PBE run on PbCdSe₂ (space group No. 187) (remark: doubtful) finished: N(E) within ~0.2 eV of E_F = 0.269 states/eV per atom
PBE run on Ta₆C₂N (space group No. 149), (0001)-plane biaxial strain: -1.5% finished: N(E) within ~0.2 eV of E_F = 0.295 states/eV per atom, total energy per atom referenced to zero strain = 9.615 meV per atom, average in-plane stress (tensile positive) = -7.720 GPa
PBEsol run on ordered Ta₀.₂₅Nb₀.₇₅N (space group No. 156) finished: N(E) within ~0.2 eV of E_F = 0.279 states/eV per atom
PBEsol run on TiNbRu₂ (space group No. 225) (remark: doubtful) finished: N(E) within ~0.2 eV of E_F = 0.837 states/eV per atom